[HSE06] Ga on Al's site near the interface of Al2O3 on GaN(0001), 4.8 Å into the amorphous Al2O3 from interface 1, the Ga face, (0001), of GaN against Al2O3, at a site bonded to 4 O (remark: one site in one model; shallow levels aren't counted): stable charge state q for EF anywhere in the GaN band gap = 0.00 e